HSE06 run on SrCaFeN2 (C2/m), -0.75% uniaxial strain along [100] finished: theoretical VBM–CBM gap = 2.08 eV